Simulation summary

[r2SCAN molecular dynamics] β-Si3N4(0001), bare and reconstructed, one impact of a neutral 25 eV Ar atom, incident along the normal, on a line that passes 0.67 Å from N 0.5 Å below the top and 1.64 Å from Si 0.9 Å below the top, slab at 0 K, depths below the host's highest atom, negative above it (remark: one trajectory, not a mean): E_kin of the projectile at 1.2 fs = 25.00 eV, E_kin of the projectile at 7.1 fs = 24.76 eV, E_kin of the projectile at 13.1 fs = 22.85 eV, E_kin of the projectile at 19.7 fs = 15.03 eV, E_kin of the projectile at 21.2 fs = 12.85 eV, E_kin of the projectile at 29.4 fs = 6.69 eV